Calculated properties

- CrFrTe₂ in R-3m, no. 166, in the FrCrSe₂ lattice: DFT-HSE06 computed band gap 0.83 eV
- AgCu₂La₈ in C2/m, no. 12, (010) plane strained biaxially by -0.8%: MS-B86bl computed band gap 0.00 eV
- Zr3NbCN3 in P4/mmm: PBEsol+DMFT computed band gap 0.00 eV
- FeAgO4 in I-4, +1.6% biaxial strain in the (100) plane: DFT-HSE06 (remark: doubtful) computed band gap 0.63 eV
- TiAgCu2 in Pmm2: DFT-HSE06 computed band gap 0.00 eV
- MoTaY₂CSi₂ in Cm, no. 8, in the Y₂CrMoCSi₂ lattice: DFT-HSE06 computed band gap 0.00 eV
- InGaY₂N₄ in Cmmm, no. 65, in the Y₂ScInN₄ lattice: DFT-HSE06 computed band gap 0.55 eV
- Pd₇Pt₃Fe₂ in C2/m, no. 12, shear strain of +5.4% between the [010] and [100] directions: HSE12s computed band gap 0.00 eV
- karrooite (MgTi2O5) in Cmcm, -1.6% biaxial strain in the (010) plane: DFT-HSE06 computed band gap 4.45 eV; vs experimental value: unstrained MgTi2O5 (Cmcm): band gap = 3.6 eV (298 K)
- La₂SbSe in Imma, no. 74: DFT-PBEsol computed band gap 0.00 eV
- Sn₇Gd₃ in Cmmm, no. 65: DFT-PBEsol computed band gap 0.00 eV
- Al₈Ru₅CoPt₂ in I4/mmm, no. 139, (100) plane strained biaxially by -1%: DFT-r2SCAN computed band gap 0.00 eV
- VRh in P4/mmm, +3.38% shear strain between [110] and [001]: HISS computed band gap 0.00 eV
- IrSi in Pm-3m, no. 221, in the CoSi lattice: MS2 computed band gap 0.00 eV
- PbRhHf in Pnma, no. 62: DFT-HSE06 computed band gap 0.00 eV
- WC-type RuB: HSE12s computed band gap 0.00 eV